First-principles data

Compound  Symmetry  Case  Theory  Result
niobium diboride (NbB₂)  P6/mmm, hexagonal  Ni interstitial migration  DFT (r2SCAN)  magnetic moment of Ni (in the lowest state) 0 μB; relaxation volume (in the lowest state) 16.4 Å³; shortest Ni-B distance (in the lowest state) 1.93 Å
hafnium (Hf)  P6₃/mmc, hexagonal  Niᵢ center  DFT (r2SCAN)  magnetic moment of Ni 0 μB; relaxation volume 15.8 Å³; shortest Ni-Hf distance 2.35 Å